Calculated properties

Task: estimate the GGA-PBE result for Ni$_{7}$PdSi$_{4}$ in P-3m1, No. 164 (under 5 GPa).
Answer: average DOS within approximately ±0.4 eV of the Fermi level 0.487 states/eV per atom

Q: What does LAK give for Fe5B2Si in I4/mcm (-2.4% biaxial strain in the (001) plane)?
A: The average DOS within approximately ±0.4 eV of the Fermi level is 0.459 states/eV per atom, the spin polarization ratio near the Fermi energy is -38.40 % and the largest local spin magnetic moment μ$_{spin}$ is 2.605 Bohr magnetons.

Q: What does optB88-vdW give for W$_{2}$NbTa in C2/m, No. 12 (ordering with C2/m symmetry, 44% of pairs unlike)?
A: The average DOS within approximately ±0.4 eV of the Fermi level is 0.703 states/eV per atom.

Q: What does GGA-PBE give for CoFeB in Pbcm, No. 57 (+0.75% uniaxial strain parallel to [001])?
A: The average DOS within approximately ±0.4 eV of the Fermi level is 0.848 states/eV per atom, the spin polarization ratio near the Fermi energy is -37.95 %, the largest local spin magnetic moment μ$_{spin}$ is 2.046 Bohr magnetons, the ΔE vs. the undeformed cell is 0.323 meV per atom and the stress along the uniaxial loading direction (positive for tension) is 1.866 GPa.

Q: What does r²SCAN give for NiCo$_{3}$RuSi$_{10}$ in Cm, No. 8 (+1% uniaxial strain parallel to [010])?
A: The average DOS within approximately ±0.4 eV of the Fermi level is 0.328 states/eV per atom, the ΔE vs. the undeformed cell is 0.692 meV per atom and the stress along the uniaxial loading direction (positive for tension) is 1.708 GPa.

Task: estimate the rev-vdW-DF2 result for Mo$_{3}$W$_{2}$NbS$_{6}$Se$_{6}$ in P-62m, No. 189 (-1.5% uniaxial strain parallel to [0001]) (remark: doubtful).
Answer: average DOS within approximately ±0.4 eV of the Fermi level 0.193 states/eV per atom

Task: estimate the r²SCAN result for Ti2NbN3 in C2/m.
Answer: average DOS within approximately ±0.4 eV of the Fermi level 0.407 states/eV per atom

Q: What does DFT-LDA give for Nb$_{2}$SnPtSe$_{8}$ in P3m1, No. 156?
A: The average DOS within approximately ±0.4 eV of the Fermi level is 0.392 states/eV per atom.

Q: What does rSCAN give for TaSi$_{2}$C$_{3}$ in P3m1, No. 156?
A: The average DOS within approximately ±0.4 eV of the Fermi level is 0.190 states/eV per atom.

Q: What does MS2 give for MoTiN$_{2}$ in P-6, No. 174 (+2% uniaxial strain parallel to [11-20]) (remark: doubtful)?
A: The average DOS within approximately ±0.4 eV of the Fermi level is 0.210 states/eV per atom.

Q: What does LDA (VWN) give for Mo$_{3}$WTe$_{8}$ in Pm, No. 6 (under biaxial strain of +2% in the (001) plane)?
A: The average DOS within approximately ±0.4 eV of the Fermi level is 0.371 states/eV per atom.

Task: estimate the GGA-PBEsol result for WHfN$_{2}$ in P-6, No. 174 (under biaxial strain of +2.25% in the (0001) plane).
Answer: average DOS within approximately ±0.4 eV of the Fermi level 0.165 states/eV per atom, ΔE vs. the undeformed cell 22.32 meV per atom and average of the two in-plane principal stresses (tension taken as positive) 13.66 GPa